Simulation summary

crystal & symmetry & system & method & result \\
\hline
Y3CCl5 & P-62m, no. 189 & - & rSCAN & electron effective mass m* 0.48 mₑ \\
cobalt chloride & - & nanosheet, uniaxial Δa/a_0 = -1.5%, with a the shortest lattice vector & DFT-r2SCAN & IP 6.91 eV \\